{"compound": "In₂Ga₃Al₃N₈", "space_group": "#6", "system": "Pm configuration, 43% heteroatomic pairs", "method": "LDA", "remark": "doubtful: it includes the strain energy of another functional's geometry", "total energy with respect to the Pm configuration with 60% unlike-atom pairs [meV atom⁻¹]": 4.674}